* SnMgPAs (Cc, monoclinic): DFT-HSE06 mean interatomic distance between phosphorus and its 4 nearest neighbouring atoms 2.533 Å
* HgIn2S4 (I-4): LAK computed energy band gap 1.86 eV [expt.: HgIn2S4 (spinel, Fd-3m): band gap = 2.0 eV]